KCuIr2S4 (potassium copper iridium sulfide) (P-3m1) by r2SCAN meta-GGA → formation enthalpy -0.62 eV per atom